Calculated properties

Na3GdC3O9 (space group Ama2) by r²SCAN -> shortest C–O bond length 1.28 angstrom, shortest Na–O bond length 2.27 angstrom, shortest Gd–O bond length 2.39 angstrom
Cu2Ba2TeSeF2 (space group P4mm) by r²SCAN -> shortest Cu–Se bond length 2.56 angstrom, shortest Ba–F bond length 2.63 angstrom, shortest Cu–Te bond length 2.65 angstrom
Y5Bi (space group Cmmm) by r²SCAN -> nearest-neighbour spacing d(Y–Y) 3.41 angstrom, shortest Y–Bi bond length 3.47 angstrom
CuCeSb2 (space group P4/nmm) by r²SCAN -> shortest Cu–Sb bond length 2.66 angstrom, nearest-neighbour spacing d(Sb–Sb) 3.08 angstrom, shortest Ce–Sb bond length 3.25 angstrom